Calculated properties

HSE06+D3(BJ)//r2SCAN+rVV10 gives a single Mo adatom on Si(100)-(2×1), with one OH and one H on each dimer, and every OH on the same side of the row (surface reaction allowed) (remark: the same calculation in r2SCAN+rVV10 missed its lab check; may include a change of the surface itself; an atom lies within the surface; it reacts with the surface, and a lower structure may well be missing) an adatom adsorption energy vs. free atom, sign chosen so that positive means bound of 3.65 eV. transition-state theory on r2SCAN+rVV10 with PBEsol's prefactor predicts that a single Mo adatom on Cu(111) with Mn in a quarter of its top layer (remark: not checked against measurements; the search for paths was incomplete; functionals disagree on its spin; the added element's arrangement is assumed; only a scale, as the barrier is under 3 kT) has a hopping rate per path in the easiest direction at 25 °C of 9.6e+11 s⁻¹, a hopping rate per path in the easiest direction at 100 °C of 1.3e+12 s⁻¹, a hopping rate per path in the easiest direction at 250 °C of 1.7e+12 s⁻¹ and a hopping rate per path in the easiest direction at 400 °C of 2.1e+12 s⁻¹. HSE06-D3(BJ)//r2SCAN+rVV10 with a ωB97M-V cluster correction gives the reaction O-InEt2* + NH3 → O-InEt(NH2)* + C2H6 (co-reactant's ligand exchange; following O-H* + InEt3 → O-InEt2* + C2H6; the grafted In is bonded to one O and one OH of the surface) on hydroxylated α-cristobalite SiO₂(101) (single silanols, 4.9 OH/nm²) (slab area 1.63 nm² per cell) (remark: r2SCAN+rVV10 missed its lab check on barriers; a lower path may exist) an intrinsic activation energy (adsorbed state to transition state) of 1.29 eV, a barrier height measured from the separated reactants of 0.49 eV and a reverse activation energy relative to the adsorbed products of 1.29 eV. r2SCAN meta-GGA gives an O atom (bonded to 3 Ga; 3.28 Å from the defect) at an O vacancy with one H 3.4 Å away (charge +1; as H on metal; the missing O was bonded to 1 In and 3 Ga; the metals nearest to the vacant site are Ga at 1.8 Å, Ga at 2.0 Å, Ga at 2.2 Å, In at 2.7 Å and Ga at 3.3 Å) in amorphous In-Ga-O with In:Ga = 1:2 (remark: not checked against measurements; a learned potential made the glass; without the cell's charged background, about 0.2 eV higher per unit of positive charge; with the core hole its sign may differ) an initial-state contribution to the O 1s binding energy shift from the average over O atoms in the defect-free film of 0.24 eV and a ΔE_B(O 1s, initial state) with respect to the same site in the defect-free cell of 0.03 eV. r2SCAN meta-GGA gives a C–Sc defect pair (C(Si)–Sc(Si)) in 4H-SiC (4H polytype, charge -1, C1 symmetry, local vibrational mode: the 3rd highest of 5, in a phonon gap) a mode KE fraction on C at 1.71 Å from the defect C (maximum over 2 such atoms) of 0.22, a fraction of the mode's kinetic energy on a C atom 1.71 Å from the defect C (smaller fraction of 2 such atoms) of 0.20, a KE(defect C)/KE(mode) of 0.14, a fractional contribution to the mode kinetic energy from one C neighbor 1.60 Å from the defect's C of 0.11 and a fractional contribution to the mode kinetic energy from one C neighbor 1.65 Å from the defect's C of 0.03. LAK on r2SCAN geometries gives an O atom (bonded to 3 Ga at 1.85 to 2.06 Å) in amorphous Ga-Zn-O with Ga:Zn = 5:1 (non-defective cell, melt-quench realization 5) (remark: such values missed their lab check; a learned potential made the glass) a ¹⁷O quadrupole coupling C_Q (eQV_zz/h) of 4.71 MHz. HSE06 hybrid DFT gives Ta on Hf's site next to Y on Hf's site in monoclinic HfO2 (P21/c) (charge +1, spin 1/2, about C1 symmetry, nucleus: Hf with 7 O at 2.06 to 2.18 Å, 2.15 Å from the atom with the most spin) (remark: the isotropic part lacks core polarization) a ¹⁷⁷Hf principal hyperfine coupling constant (smallest in magnitude) of -16.4 MHz, an intermediate-magnitude principal value of the ¹⁷⁷Hf hyperfine tensor of -17.9 MHz and a largest-magnitude principal value of the ¹⁷⁷Hf hyperfine tensor of -19.3 MHz. PBE0-D3(BJ) on r2SCAN+rVV10 geometries predicts that the reaction Sn-O + CH3OH → Sn-OCH3 + H-O of one molecule with one Sn-O bond in amorphous SnO2 (at one 2.09 Å bond picked for a low product, with the attacked Sn bonded to 6 O, and the leaving O to 3 Sn at angles of 106° and 124° to the bond) (remark: not checked against measurements; a learned potential made the glass; other bonds change too; the search is unsure in glasses with a metal) has a ΔE(free molecule + empty glass → pre-reaction complex) of 0.45 eV. TASK predicts that Mg on Ga's site near the interface of amorphous HfO2 on amorphous InGa3Zn2O8 (2.9 Å into the amorphous InGa3Zn2O8 from interface 1) (remark: one site in one model; involves a charge at which the stack's own anions bond to each other; the same calculation in HSE06 missed its lab check) has an ε(+1/0) − E_VBM, a-InGa₃Zn₂O₈ of 0.04 eV. ωB97M-V/SMD//B3LYP-D4 with no outer waters predicts that the aqueous species Ba(C₂O₄)(OH)(H₂O)₆⁻ (distorted dodecahedral, singlet, ligand bound by 1 carboxyl O; ligand, in any protonation state: oxalate) has a Wiberg bond index (WBI) for Ba–O(carboxyl) of 0.05, a Ba-OH bond order (Wiberg) of 0.06 and a maximum barium–water bond order (Wiberg) of 0.04. rev-vdW-DF2 predicts that a bilayer of GaSe-type GaInS2 (S-Ga-In-S from the bottom) on PtSe2 in AbC BaaB stacking (sites lettered from the bottom, anions in capitals, strained to a common lattice) (remark: not checked against measurements) has a valence band edge E_v relative to the vacuum above the top surface of -6.064 eV and a CBM energy referenced to the top-surface vacuum level of -4.836 eV. CCSD(T)//ωB97X-D3(BJ) gives the gas-phase ion-pair formation e⁻ + SeMe(OtBu) → SeMe⁻ + OtBu⁺ (rearranged) + e⁻ (remark: not checked against measurements) an E_th (thermochemical, 0 K) of 6.59 eV. rev-vdW-DF2 predicts that an ordered monolayer of the phosphonic acid C11H26NO3P (R-PO(OH)2 → RPO3H* + H*, R = 11-aminoundecyl, H* on a surface anion) on bare AlN(10-10) (3.24 molecules per nm², 1 per cell) (remark: this kind of calculation missed its lab check; protons moved, so the layer isn't quite the equation's product) has a monolayer height, measured from the uncoated surface's highest atom to the molecules' highest atom with H omitted of 12.0 Å. r2SCAN with semicore states gives an O atom (bonded to 1 In and 3 Zn at 1.91 to 2.08 Å) in amorphous In-Zn-O with In:Zn = 1:2 (non-defective cell, melt-quench realization 3) (remark: such values missed their lab check; a learned potential made the glass) a ¹⁷O quadrupole coupling C_Q (eQV_zz/h) of 2.82 MHz. HSE06 (relaxed in HSE06) + transition-state theory with r2SCAN prefactors predicts that interstitial O in amorphous In-Ga-Zn oxide (In:Ga:Zn = 1:3:6) (mean over sites) (remark: a learned potential made the glass; not checked against measurements; it may sooner change its charge at most sites; a lower hop is often missed) has a log10 of the lowest-barrier hop rate per second, charge 0, O-O bond passing to another pair of O, at 100 °C of -6.2, a log10 of the lowest-barrier hop rate per second, charge 0, O-O bond passing to another pair of O, at 250 °C of -0.7 and a log10 of the lowest-barrier hop rate per second, charge 0, O-O bond passing to another pair of O, at 400 °C of 2.3. HSE06 hybrid DFT gives O vacancy with added Cl near the amorphous HfO₂/amorphous InGaZnO₄ interface (5.7 Å from interface 1 on the amorphous HfO₂ side) (remark: one site in one model; a metastable level; the passivant doesn't stay bonded at the defect; the defect moves or rebonds away from this site; includes a wider rearrangement of the stack; its depth differs with its charge; this method missed its lab check) an ε(+3/+2) − E_VBM, a-InGaZnO₄ of 1.98 eV. PBEsol on r2SCAN geometries gives K diffusing by the vacancy mechanism in RhAl (Pm-3m, #221) (at an Al lattice site with a paired Al vacancy, rich limits bounded by the pure elements or by spontaneously forming vacancies, no competing compounds included) (remark: the same calculation in r2SCAN missed its lab check; an upper bound; diffusion in real samples may be far faster) an E_a for diffusion, equilibrium c_v, Rh-rich of 2.06 eV and an E_a for diffusion, equilibrium c_v, Al-rich of 4.00 eV. DD-r2SCAN predicts that a B–Li defect pair (B(Be)–Li(Be)) in α-BeO (charge-state-specific ground-state geometry) (remark: not checked against measurements) has a relaxation volume (charge state +1, electron reservoir at the VBM) of 2.9 Å³, a relaxation volume for q = +1, E_F at the CBM of 11.1 Å³, a sensitivity of the defect formation energy to biaxial tensile strain in the (001) plane, charge state +1, electron chemical potential at the VBM of -24 meV/%, a strain sensitivity of the defect formation energy under [100] uniaxial tensile stress, signed minimum over orientations (q = +1, Fermi level at VBM) of -22 meV/% and a max ∂E_form/∂ε for [100] uniaxial stress, tension positive, maximum taken over orientations, charge state q = +1, ε_F = VBM of 13 meV/%. optB88-vdW//rev-vdW-DF2 predicts that the reaction Ti(N(CH3)2)3(Cp)* → Ti(cyclo[CCHCHCHCH])(N(CH3)2)3* + H* on Si/Ti-terminated C54-TiSi2(131) (axes a < b < c) (remark: the same calculation in rev-vdW-DF2 missed its lab check; an adsorbate's ring lies on the surface, and has nearly left its metal; the barrier may be too low, as DFT didn't follow the whole path) has an activation barrier relative to the adsorbed reactant of 0.17 eV. harmonic transition-state theory on r2SCAN+rVV10//rev-vdW-DF2 gives the surface reaction Al(CH₃)₃* + ZrBr₄* → Al(CH₃)₃Br* + ZrBr₃* on Al-terminated D0_23-ZrAl₃(110) (remark: the same calculation in rev-vdW-DF2 missed its lab check on barriers; close to its periodic image, so may depend on the cell's size) a log10 of the forward rate coefficient in s⁻¹ per surface site at 200 °C, for unit coverages of the reactants of -6.3, a log10 of the forward rate coefficient in s⁻¹ per surface site at 300 °C, for unit coverages of the reactants of -2.9, a log10 of the forward rate coefficient in s⁻¹ per surface site at 400 °C, for unit coverages of the reactants of -0.5 and a base-10 logarithm of the per-site reverse rate constant in s⁻¹ at 300 °C and unit coverages of 5.8. PBEsol ΔSCF on r2SCAN geometries predicts that an N atom (bonded to 1 Si at 1.72 Å and 5 Ti at 2.16 to 2.66 Å; 3.0 Å from the defect's centre; 0.5 Å outside the electrode's outer plane) at an N vacancy (in the electrode's outer plane) in a stack of TiN(001)/a-SiO₂/TiN(001) MIM structure with 1.7 added oxygen atoms per nm² (remark: atoms' shifts narrowly missed their lab check; one small model of the interface) has a N 1s XPS peak position in binding energy (E_F = 0, calibrated to one measured peak) of 397.72 eV, a ΔBE of N 1s (reference: mean line inside the electrode, defect absent) of 0.28 eV, an initial-state component of the N 1s binding-energy shift, referenced to the average peak position inside the electrode in the defect-free structure of -0.04 eV and a final-state shift ΔE_final(N 1s) from the defect-free electrode-interior average of 0.32 eV. r2SCAN+rVV10 predicts that a single Ag adatom at an A step (with a square microfacet) of Ni(111) has a total-energy difference, adatom at the base of the step minus adatom on the terrace of -0.632 eV. r2SCAN meta-GGA predicts that Ga-site Pd in beta-Ga₂O₃ (Ga site with 6 O ligands, mean bond length 2.00 Å, net spin moment 1 μB when the charge is 0 and 2 μB when it is -1) (remark: the host also self-traps holes; such energies were too low in their lab check) has a photon energy of vertical emission on hole capture at charge -1, if radiative of 1.37 eV. binary-encounter-Bethe (BEB) theory on Hartree-Fock orbitals with an ωB97M-V threshold predicts that gaseous GeCl3Br (name: bromotrichlorogermane) (remark: this method missed its lab check) has a maximum total electron-impact ionization cross section of 15.2 Å². ωB97M-V/SMD//B3LYP-D4 gives the aqueous oxidation of the Si-H bond of Si-H on the dimer of a nine-atom cage cut from Si(100) and capped with H (a cluster model of silicon) by peracetic acid with HF (3 more explicit waters, c(etchant) = 1 mol/L, etchant preassembled, oxidation in one step) (remark: this method missed its lab check) a gas-phase electronic contribution to the activation free energy at 25 °C of 97.6 kJ mol⁻¹, an implicit solvation contribution to the free energy barrier at 25 °C of -12.2 kJ mol⁻¹, a ΔZPE‡ at 25 °C of -7.6 kJ mol⁻¹, a thermal enthalpy term ΔH‡_therm of the Gibbs energy of activation at 25 °C of 1.6 kJ mol⁻¹ and an entropy correction (-TΔS) to the Gibbs activation energy at 25 °C of 54.0 kJ mol⁻¹. r2SCAN on r2SCAN+rVV10 geometries gives an O atom (bonded to C and Ti) of intact adsorbed Ti(OiPr)4 on adsorbate-free Mo (110) facet (adsorbate coverage of 0.65 per nm²) a ground-state partial charge on O from Bader analysis of -1.18 e. ωB97M-V/SMD//B3LYP-D4 gives the third transition state in the aqueous cleavage of the Ge-Ge bond of GeH2(GeH3)-GeH3 (a cluster model of germanium) by F⁻ (4 further explicit waters, etchant at 1 mol/L, direct path with no adduct; at this point: H transfer) an IAO-derived charge of the germanium center of 0.69 e and a net atomic charge of the leaving Ge from IAO population analysis of -0.10 e. optB86b-vdW on r2SCAN geometries predicts that Al-site Be in Mo₃Al (Pm-3n, #223) (chemical potentials bounded by the elemental phases or spontaneous vacancy formation, competing compounds not considered) (remark: not checked against measurements) has a defect formation energy of dissolved Be, Mo-rich chemical potentials, bulk Be reference of -0.07 eV and a defect formation energy of dissolved Be, Al-rich chemical potentials, bulk Be reference of 0.84 eV. r2SCAN + T-matrix and Boltzmann transport gives Zn-site Hf in ZnInGaO₄ (R3m, #160) (ordered host, 1×10²⁰ defects per cm³ in charge state +2, excluding free-carrier scattering) (remark: this method missed its lab check on dopants that give free carriers; the defect's scattering is probably a little low; the real, disordered material conducts heat much less well) an avg. phonon-defect scattering rate (ΔIFC only, f = 0.5 THz) of 0.0073 ns⁻¹ and an avg. phonon-defect scattering rate (ΔIFC only, f = 2 THz) of 6.7 ns⁻¹. DD-PBE0 on HSE06 geometries gives Sb on Y's site in cubic Y2O3 (Ia-3) (charge -3, spin 1/2, on the Y site with 6 O at a mean 2.28 Å, about C2 symmetry, nucleus: O with 3 Y at 2.20 to 2.23 Å, 3.26 Å from the atom with the most spin, mean of 2 alike) (remark: this charge is never the stable one) an isotropic part of the ¹⁷O hyperfine tensor of -12.7 MHz, an anisotropic ¹⁷O hyperfine coupling constant b (A∥ = a + 2b) of -3.27 MHz, a quadrupolar coupling constant χ of oxygen-17 of -0.77 MHz and a net spin within the atom's Voronoi cell of 0.028 electrons. rev-vdW-DF2//r2SCAN+rVV10 gives the removal of one surface atom as Pd(g) on Pd(111) + 3.8 F/nm² (adsorbed on the bare surface) (0.79 nm^2 surface supercell) (remark: not checked against measurements; an upper bound; its electronic state is in doubt; r2SCAN+rVV10's magnetism here may be an artefact) an energy of removal at the most favourable site found, using surface ligands where any are needed of 4.52 eV. rev-vdW-DF2 predicts that SiHCl3 adsorbed on Ru/Si-terminated CsCl-type RuSi(110) precovered with 2.1 tmm per nm² (0.97 nm² cell, tmm: trimethylenemethane) (remark: it may split as it lands) has a longest intra-adsorbate Cl-Si bond length of 2.06 Å and a r(Si–H) within the adsorbate of 1.50 Å.